First-principles data

LAK on r²SCAN geometries run on germanium (space group Fd-3m) substitutionally doped with titanium to 3.4×10²⁰ atoms/cm³ (0.781 atomic percent), periodic array of neutral dopants, at the undoped r2SCAN lattice, no spin-orbit coupling, conduction band edge taken at L (remark: not checked against measurements) finished: centroid of the Ti d resonance in the conduction band with respect to the VBM = 0.990 eV, offset from the valence band maximum to the low-energy edge of the titanium d resonance in the conduction band = 0.68 eV, top of the Ti-derived d level resonant in the conduction band, referenced to E_v = 1.46 eV, Ti d-level filling in the conduction band = 0.0 %, Ti weight (Ti d level in CB) = 63 %